DFT results

r2SCAN meta-GGA predicts that ordered Sr0.8Ca0.2O (space group I4/m) (temperature: 450) has a c-axis κ_lat at 450 K from first-principles Boltzmann transport (r²SCAN) of 4.22 W/m-K.